Simulation summary

aqueous Si–N bond hydrolysis in the silicon nitride model cluster Si(NH2)3-NH2 with assistance from H2PO4⁻, 3 further explicit waters, etchant at 1 mol/L, associative path by r2SCAN-D4/SMD//B3LYP-D4 (remark: this method missed its lab check) => ΔG(separated reactants → adduct IM3) at 25 °C 3.2 kJ/mol, ΔG of adduct intermediate IM4 with respect to the separate reactants at 25 °C 2.6 kJ/mol, Gibbs energy change from the separated reactants to the fifth intermediate (adduct) at 25 °C -17.4 kJ/mol, Gibbs energy at 25 °C of the sixth reaction intermediate (adduct) minus that of the separated reactants -62.0 kJ/mol, Gibbs energy of the sixth transition state relative to the separated reactants (Si-O breaks and H transfer, 25 °C) -2.0 kJ/mol, Gibbs free energy of intermediate 7 (adduct) relative to the separated reactants at 25 °C -62.0 kJ/mol
sapphire (aluminum oxide), Fe interstitial, charge 0, spin 1, about S6 symmetry, nucleus: Al with 6 O at 1.85 to 1.98 Å, 2.79 Å from the atom with the most spin, mean of 6 alike by HSE06 hybrid DFT (remark: the isotropic part lacks core polarization) => smallest-magnitude principal value of the ²⁷Al hyperfine tensor 0.60 MHz, principal ²⁷Al hyperfine coupling of second-largest magnitude -1.98 MHz, largest-magnitude principal component of A(²⁷Al) -2.00 MHz
interstitial hydrogen in amorphous indium gallium oxide (In:Ga = 1:2), charge -1, as a hydroxyl whose O is bonded to Ga at 2.06 Å, Ga at 2.08 Å, In at 2.23 Å, with the next O 1.45 Å from H by r2SCAN meta-GGA (remark: a learned potential made the glass; this method's wavenumbers just missed their lab check) => harmonic O–H bond-stretching wavenumber 2374 cm⁻¹, bond length d(O-H) 1.034 Å, QTAIM charge of H 0.62 e
PH2* → PH* + H* step on the Si-terminated RhSi(011) slab (MnP prototype, axes b < a < c) by r2SCAN+rVV10//rev-vdW-DF2 (remark: not checked against measurements) => surface reaction energy ΔE, each adsorbate in its own cell -0.15 eV
amorphous ternary oxide containing gallium and zinc in a mole ratio of 2 to 1, O atom (bonded to 2 Ga and 1 Zn; 2.63 Å from the defect) at an O vacancy holding one H (charge -1; as H on metal; the missing O was bonded to 3 Ga; nearest metals Ga at 1.8 Å, Ga at 2.4 Å, Ga at 2.5 Å, Ga at 2.6 Å and Zn at 3.0 Å) by HSE06 on r2SCAN geometries (remark: such values missed their lab check; a learned potential made the glass; metals trap two of the electrons, and in HSE06 such forms are almost never as stable as charge +1) => ¹⁷O quadrupole coupling C_Q (eQV_zz/h) 4.97 MHz
bare ruthenium(0001), reaction [C2F3O2]* + HfCp(NMe2)3 → NMe2* + [C2F3O2]Hf(C5H5)(NMe2)2* (HfCp(NMe2)3 = (cyclopentadienyl)tris(dimethylamido)hafnium) at a full inhibitor layer of CF3COOH (bound by CF3COOH → C2O2F3* + ½ H2; 6.3 per nm²), less one molecule per cell,, 1.57 nm² cell, gas at 10 Pa by transition-state theory on optB88-vdW//r2SCAN+rVV10 (remark: not checked against measurements; from a constrained structure, not a true saddle; the adsorbed precursor is ionized, so this holds only at about one per cell; the final products' energy is unknown; with estimated vibrations) => log10(net TOF / s⁻¹) at 150 °C, without competing reactions -48.9, log10(net TOF / s⁻¹) at 250 °C, without competing reactions -40.9, log10(net TOF / s⁻¹) at 350 °C, without competing reactions -35.4
gaseous AlMe(OH)2, name: dihydroxo(methyl)aluminium by binary-encounter-Bethe (BEB) theory on Hartree-Fock orbitals with an ωB97M-V threshold (remark: not checked against measurements) => Maxwellian electron-impact ionization rate coefficient at Te = 2 eV 1.1e-16 m³/s, Maxwellian electron-impact ionization rate coefficient at Te = 3 eV 1.1e-15 m³/s, Maxwellian electron-impact ionization rate coefficient at Te = 5 eV 9e-15 m³/s, Maxwellian electron-impact ionization rate coefficient at Te = 10 eV 5.4e-14 m³/s
reduced-density amorphous InGaZnO4 (ρ = 5.53 g cm⁻³), In atom (neighbours O at 2.09, 2.17, 2.20 and 2.21 Å; nearest metal Zn at 2.85 Å; 1.83 Å from the defect) with the most spin in its sphere at an O vacancy holding one H (charge 0; as H on metal; the missing O was bonded to 3 In and 1 Zn; nearest metals In at 1.8 Å, Zn at 2.2 Å, In at 2.5 Å, In at 2.7 Å and In at 2.8 Å) by LAK on r2SCAN geometries (remark: a learned potential made the glass; it may ionize in a larger cell; this form is never the stable one in HSE06) => s-orbital spin population in the atom's PAW sphere 0.085 electrons, p-projected spin density integrated over the atomic PAW sphere 0.081 electrons, d component of the site-projected spin magnetisation (PAW sphere) 0.012 electrons